DFT results

## C2S2ScTi3 (space group P3m1)
r2SCAN results
elastic constant C11: 333 GPa
elastic constant C12: 85.6 GPa
elastic constant C13: 91.6 GPa
elastic constant C33: 356 GPa
elastic constant C44: 145 GPa
elastic constant C14: -3.5 GPa

## Ti6V2Mo (space group P-1)
r2SCAN results
elastic constant C45: -1.1 GPa
elastic constant C46: 5.1 GPa
elastic constant C56: -3.4 GPa

## AsCuS2 (space group Pnma)
r2SCAN+rVV10 results
elastic constant C44: 32.7 GPa
elastic constant C55: 24.2 GPa
elastic constant C66: 31.2 GPa

## Ge2PdSr2 (space group C2/m)
r2SCAN results
elastic constant C11: 68.5 GPa
elastic constant C12: 38.9 GPa
elastic constant C13: 29.8 GPa
elastic constant C22: 87.7 GPa
elastic constant C23: 41.9 GPa
elastic constant C33: 91.5 GPa

## LaRh2Si2 (space group I4/mmm)
r2SCAN results
elastic constant C11: 245 GPa
elastic constant C12: 116 GPa
elastic constant C13: 87.6 GPa
elastic constant C33: 151 GPa
elastic constant C44: 100 GPa
elastic constant C66: 123 GPa

## BaS2 (space group I4/mcm)
r2SCAN+rVV10 results
elastic constant C11: 69.8 GPa
elastic constant C12: 48.8 GPa
elastic constant C13: 29.7 GPa
elastic constant C33: 82.8 GPa
elastic constant C44: 21.6 GPa
elastic constant C66: 38.4 GPa

## Co8HfSc3 (space group R3m)
r2SCAN results
elastic constant C11: 214 GPa
elastic constant C12: 123 GPa
elastic constant C13: 98.8 GPa
elastic constant C33: 218 GPa
elastic constant C44: 24.5 GPa
elastic constant C14: -20.6 GPa

## PtRhY2 (space group Amm2)
r2SCAN results
elastic constant C44: 31.6 GPa
elastic constant C55: 50.0 GPa
elastic constant C66: 45.7 GPa